Calculated properties

Calculations on InGa5ScN7 (R3m) with r2SCAN meta-GGA yield a mass density of 5.811 g/cm³, a nearest-neighbor distance averaged over all atoms of 1.970 Å, a unit-cell edge length a of 3.265 Å, a c lattice constant of 56.29 Å and a mean distance d_avg of the 4 nearest atoms from the N site of 2.005 Å. Calculations on RbK2LaCl6 (R3) (under uniaxial strain of +4.5% in the [0001] direction) with DFT (PBEsol) yield a static dielectric constant ε_0 of 5.6. Calculations on TiWAl (P6_3/mmc) with PET-MAD-S 1.6 (machine-learned potential) yield a Voigt–Reuss–Hill shear modulus of 91.13 GPa, a modulus of elasticity (Hill average) of 230.6 GPa, an elastic constant C11 of 312.7 GPa, an elastic constant C12 of 134.9 GPa, an elastic constant C13 of 30.11 GPa and an elastic constant C33 of 459.9 GPa. With DFT (PBEsol), we obtain for Ta2WRh (Fm-3m) a theoretical band gap of 0.00 eV. With HSE06 hybrid DFT, we obtain for Au3Zn (Pm-3m) a Poisson's ratio (Voigt–Reuss–Hill average) of 0.417, a polycrystalline longitudinal elastic wave velocity v_l of 3.236 km/s, a polycrystalline shear wave velocity of 1.222 km/s and an elastic Debye temperature θ_D of 161.2 K. Calculations on V2MoCr (F-43m) (+3% biaxial strain in the (001) plane) with HSE06 hybrid DFT yield a N(E) within ~0.2 eV of E_F of 0.730 states/eV per atom, a ⟨v_F⟩ of 5.698 10⁵ m/s, an elastic strain energy of 26.48 meV atom⁻¹ and a mean in-plane stress σ_∥ (positive = tensile) of 11.17 GPa. With HSE06 hybrid DFT, we obtain for TiNb2Al9 (Fmmm) (P = 10 GPa) a N(E) within ~0.4 eV of E_F of 0.216 states/eV per atom. Calculations on Cd3PbSn2S6 (Pm) with r2SCAN meta-GGA (remark: doubtful: the gap is so narrow that the bands may be inverted) yield a CBM effective mass of 0.31 m_0.